Calculated properties

## SrAu2P in I-4m2, Te substituting for P, 1 in 9
DFT-PBEsol results
density of states N(E) averaged over approximately E$_{F}$ ± 0.4 eV: 0.378 states/eV per atom

## Sc2Fe3Ir in R-3m
HISS results
density of states N(E) averaged over approximately E$_{F}$ ± 0.4 eV: 0.264 states/eV per atom
spin polarisation near the Fermi level: 2.01 %
maximum site-projected spin moment: 3.139 μ_B

## Mn5Si3-type Y$_{5}$Si$_{3}$, Re$_\text{Si}$, 1 of 12 replaced
DFT-PBEsol results
density of states N(E) averaged over approximately E$_{F}$ ± 0.4 eV: 0.689 states/eV per atom

## ZrPdAl$_{5}$ in P4/mmm, Pt$_\text{Pd}$, 1 of 4 replaced
HSEsol results
density of states N(E) averaged over approximately E$_{F}$ ± 0.4 eV: 0.312 states/eV per atom

## VIr$_{3}$ in Pm$\bar{3}$m, In$_\text{V}$, 1 of 8 replaced
r2SCAN+SOC results
density of states N(E) averaged over approximately E$_{F}$ ± 0.4 eV: 0.587 states/eV per atom

## RhGa$_{4}$Al in I4/mcm
DFT-HSE06 results
density of states N(E) averaged over approximately E$_{F}$ ± 0.4 eV: 0.306 states/eV per atom

## Ti$_{4}$MnSe$_{8}$ in R$\bar{3}$m
DFT (LDA) results
density of states N(E) averaged over approximately E$_{F}$ ± 0.4 eV: 0.543 states/eV per atom
spin polarisation near the Fermi level: 1.78 %
maximum site-projected spin moment: 4.300 μ_B

## Ca2Pd3Al4Ge in P-4m2
HISS results
density of states N(E) averaged over approximately E$_{F}$ ± 0.4 eV: 0.367 states/eV per atom

## Zr$_{3}$Pt$_{2}$AuAl$_{3}$ in P31m
HISS results
density of states N(E) averaged over approximately E$_{F}$ ± 0.4 eV: 0.360 states/eV per atom

## Y$_{6}$Ga$_{2}$Al in P$\bar{6}$2m, neutral Al$_\text{Y}$ (11-fold site), 27-atom simulation cell
AM05 results
density of states N(E) averaged over approximately E$_{F}$ ± 0.4 eV: 1.154 states/eV per atom

## V5RuGa2 in P-4m2, neutral Ga-on-V antisite (site 1 of 2), 32-atom cell
HISS results
density of states N(E) averaged over approximately E$_{F}$ ± 0.4 eV: 0.450 states/eV per atom

## Ca$_{4}$Sn$_{8}$Bi$_{5}$Sb$_{3}$ in Cm
DFT-PBEsol results
remark: doubtful
density of states N(E) averaged over approximately E$_{F}$ ± 0.4 eV: 0.449 states/eV per atom

## Y$_{2}$OBr$_{2}$ in C2/m
vdW-DF-cx results
density of states N(E) averaged over approximately E$_{F}$ ± 0.4 eV: 0.516 states/eV per atom

## Sc$_{2}$Rh$_{4}$ZnCd in P4/mmm
DFT-PBEsol results
density of states N(E) averaged over approximately E$_{F}$ ± 0.4 eV: 0.521 states/eV per atom

## Mg$_{2}$FeGa$_{3}$ in P6$_{3}$/mmc
r2SCAN+rVV10 results
density of states N(E) averaged over approximately E$_{F}$ ± 0.4 eV: 0.354 states/eV per atom
spin polarisation near the Fermi level: -30.53 %
maximum site-projected spin moment: 2.276 μ_B

## Pt$_{3}$AgCu$_{8}$ in Pmmm, Cd$_\text{Cu}$ (site 4 of 5), 1 of 32 replaced
DFT-PBEsol results
density of states N(E) averaged over approximately E$_{F}$ ± 0.4 eV: 0.433 states/eV per atom